DFT results

At the HSE06 on r²SCAN+rVV10 geometries level, a vacuum-separated ZrO2 (001) slab containing 6 cation planes and constructed from the non-centrosymmetric orthorhombic structure (space group Pca2_1) (polar axis c, in-plane lattice relaxed, with areas as cut, with 1 × (OH⁻ added on the positive face and H⁺ added on the negative face) per 27 Å² cell) (remark: not checked against measurements; sensitive to the arrangement of H; the k-mesh can miss a band edge) shows an electron affinity from the bulk CBM at the positive polar surface of 1.95 eV and a bulk-referenced electron affinity (negative polarization face) of 1.89 eV.

At the HSE06 on r²SCAN+rVV10 geometries level, a freestanding (100)-oriented antipolar Pbca HfO2 thin film with a thickness of 6 cation layers (indexed on a 10.0 × 5.2 × 5.0 Å cell, with 1 HCl taken up on each face per 26 Å² cell) (remark: not checked against measurements; sensitive to the arrangement of H; the k-mesh can miss a band edge) shows an electron affinity from the bulk CBM, averaged over both surfaces of 3.36 eV.

At the r²SCAN+rVV10 level, a vacuum-separated Hf0.5Zr0.5O2 (011) slab containing 4 cation planes and constructed from the non-centrosymmetric orthorhombic structure (space group Pca2_1) (polar axis c, Hf and Zr in alternate planes, with 1 × (F⁻ added on the positive face and O replaced by F on the negative face) per 37 Å² cell) (remark: not checked against measurements; the k-mesh can miss a band edge) shows an electron affinity from the bulk CBM at the positive polar surface of 3.98 eV and a bulk-referenced electron affinity (negative polarization face) of 2.11 eV.